Calculated properties

Formula; Space group; Case; Theory; Remark; E_f [eV/atom]
CuCoBr2I2; P1; -; LDA; doubtful: it includes the strain energy of another functional's geometry; -0.41
monoclinic CoV3P4; Pm, No. 6; -; r2SCAN; -; -0.74
triclinic ordered Na0.25Li0.75O; P-1, No. 2; P-1-ordered, unlike-pair fraction 56%; SevenNet-0+D3(BJ) (machine-learned potential); doubtful: a label or description may not fit the structure that was computed; -1.39
tetragonal CaMn2Sn2; I4/mmm, No. 139; -; PBEsol; not the ground state; -0.06
Pb5Se4Te; I4/m; -; PBEsol; -; -0.49
monoclinic Nb2V2Pt; Pm, No. 6; Pm-ordered, unlike-pair fraction 55%; LDA; doubtful: it includes the strain energy of another functional's geometry; -0.16
orthorhombic Ir2PtNi; Pmm2, No. 25; -; optB88-vdW; doubtful: it includes the strain energy of another functional's geometry; 0.01
triclinic Pb2CdSnTe4; P-1, No. 2; -; PBEsol; -; -0.31
monoclinic YTaS4; P2/m, No. 10; -; BEEF-vdW; -; -1.42
cubic Ca6Ga2O; Fm-3m, No. 225; -; HSE06; -; -0.80
PbSe2; Fm-3m; -; RPA@r2SCAN; -; 0.14
tetragonal Y2Co2In; P4/mbm, No. 127; -; HSE06; doubtful: it includes the strain energy of another functional's geometry; -0.28
H4MnAs3NS6; R3; -; r2SCAN; -; -0.40
CuAgC8P6; Cm; -; GAM; doubtful: it includes the strain energy of another functional's geometry; 0.85
Sc3Hf2TaRu6; Cmmm; -; r2SCAN+rVV10; -; -0.76
rhombohedral Pb7S3SeTe3; R3m, No. 160; -; PBEsol; -; -0.46
orthorhombic TaNiPd; Pmmn, No. 59; -; WC; doubtful: it includes the strain energy of another functional's geometry; -0.39
orthorhombic Mo4Ru3Al; Pmmm, No. 47; -; r2SCAN; -; 0.19
tetragonal In2CS; I-42d, No. 122; -; MS2; -; 0.13
trigonal HfV2SiC4; P3m1, No. 156; -; LDA; doubtful: it includes the strain energy of another functional's geometry; 0.04
Ti5Pt; Cmmm; -; LDA; doubtful: it includes the strain energy of another functional's geometry; -0.36
tetragonal Au5Zn4Ge; P4/mmm, No. 123; -; PBEsol; -; -0.15
Ba2SrV2O8; R-3m; -; SOGGA; doubtful: it includes the strain energy of another functional's geometry; -2.89
triclinic MgGaAlSe2STe; P1, No. 1; -; SG4; doubtful: it includes the strain energy of another functional's geometry; -0.73